{"formula": "vacant O site in a stack of non-crystalline HfO2 between Ru(0001) contacts", "case": "7.3 Å from the electrode's outer plane at interface 2, in the amorphous HfO2, at a site bonded to 4 Hf, 10.5×10¹³ per cm²", "xc": "r²SCAN", "remark": "one site in one model; includes another atom's leaving its site", "charge state at the electrode Fermi level [e]": 2, "electrons donated by the defect to the electrode (Bader)": 0.76, "shortest Hf···Hf distance across the vacancy site [Å]": 3.66}
{"formula": "hexagonal MgRh6As4", "sg": "P-6m2", "case": "r2SCAN structure", "xc": "r2SCAN+SOC + Boltzmann transport with a constant mean free path", "remark": "the same calculation in r2SCAN missed its lab check", "apparent carrier concentration from the magnitude of the mean Hall coefficient at 295 K [×10²² cm⁻³]": 1.96, "μ_H/λ at 295 K (mean free path λ in nm) [cm2/V·s]": 1.33}
{"formula": "surface reaction AlH2F_ads → AlH2_ads + F_ads on RhAl(110), Al/Rh termination", "xc": "harmonic transition-state theory on r2SCAN+rVV10//rev-vdW-DF2", "remark": "the same calculation in rev-vdW-DF2 missed its lab check on barriers; the saddle has no imaginary mode on a rigid slab", "200 °C forward rate constant, log10(k/s⁻¹)": -4.4, "300 °C forward rate constant, log10(k/s⁻¹)": -1.6, "400 °C forward rate constant, log10(k/s⁻¹)": 0.4, "log10 of the reverse rate constant in s⁻¹ at 300 °C, per site at unit coverages": 10.3, "log10 of the fraction of gas-phase collisions with the surface that lead to reaction at 300 °C": 0.0}
{"formula": "bare Cu(111) slab", "case": "reaction SiH3(nBu) → C4H11Si* + H* (by C-H scission; SiH3(nBu) = butylsilane), 0.88 nm² cell", "xc": "rev-vdW-DF2//r2SCAN+rVV10", "remark": "not checked against measurements", "reaction energy from the separated reactants to the adsorbed products, with the surface annealed [eV]": 0.18}
{"formula": "baddeleyite-type HfO2", "case": "oxygen monovacancy neighboring a hafnium monovacancy, charge -1, spin 1/2, on the O site with 3 Hf at a mean 2.08 Å, about C1 symmetry, nucleus: Hf with 7 O at 2.05 to 2.23 Å, 2.19 Å from the atom with the most spin", "xc": "HSE", "remark": "this charge is never the stable one; the isotropic part lacks core polarization", "¹⁷⁷Hf isotropic hyperfine parameter a_iso [MHz]": -19.1, "dipolar ¹⁷⁷Hf hyperfine coupling constant T (A∥ = a_iso + 2T) [MHz]": -0.25}
{"formula": "aqueous [In(C3H4N2)2(H2O)4]³⁺ ion", "case": "octahedral, singlet, ligand bound by 2 ring N, protonated at ring N ×2; ligand, in any protonation state: pyrazole", "xc": "B3LYP-D4/C-PCM with no outer waters", "distance from the most positive H to its bonded O atom [Å]": 0.974, "zero-point vibrational energy [kJ mol⁻¹]": 645.5, "coordination number of indium": 6}
{"formula": "gaseous B(OMe)2", "case": "name: dimethoxoboron", "xc": "r2SCAN-D4//ωB97X-D3(BJ)", "remark": "not checked against measurements", "IP_vert [eV]": 7.97, "IE_ad [eV]": 6.19, "EA_v [eV]": -0.02, "EA_adiab [eV]": 0.27, "first VDE of the corresponding monoanion [eV]": 0.59}
{"formula": "gaseous tantalum pentabromide (TaBr5)", "case": "Ta atom (bonded to 5 Br), isolated molecule", "xc": "r2SCAN+rVV10", "length of the shortest tantalum–bromine bond [Å]": 2.42, "maximum bond distance r_max(Ta–Br) [Å]": 2.48}